Calculated properties

Formula  Symmetry  System  Theory  Remark  Initial-state Si 2p core-level binding-energy shift relative to the perfect crystal, averaged over 3 atoms 2.5 Å from the defect center [eV]  Initial-state Si 2p core-level binding-energy shift relative to the perfect crystal, averaged over 3 atoms 3.2 Å from the defect center [eV]  Initial-state Si 2p core-level binding-energy shift relative to the perfect crystal, averaged over 5 atoms 3.8 Å from the defect center [eV]  Initial-state Si 2p core-level binding-energy shift relative to the perfect crystal, averaged over 3 atoms 4.6 Å from the defect center [eV]
diamond cubic Si  Fd-3m  In on Si's site next to N on Si's site, charge 0  r2SCAN meta-GGA  such values missed their lab check; one k-point can split like atoms by about 0.3 eV; the frozen core may make Si's shifts 10 to 20% too large  1.09  -0.37  0.16  0.04